Calculated properties

We ran r2SCAN ΔSCF on r2SCAN+rVV10 geometries on a surface Ru atom (bonded to 6 Al and 4 Ru, and to F of the adsorbate; level with the adsorbate-free surface's top heavy atom) beside reacted HF (split into F (on Al and Ru) and H (on Ru)) on clean RuAl(110) surface (at a coverage of 1.00/nm²) (remark: its lab check passed, but had no case like this; other products may be lower) and found that its core-level Ru 3d5/2 binding-energy shift (relative to the substrate's own line) is -0.16 eV, its initial-state part of the Ru 3d5/2 shift (relative to the substrate's own line) is 0.00 eV and its final-state (screening) part of the Ru 3d5/2 shift (relative to the substrate's own line) is -0.16 eV.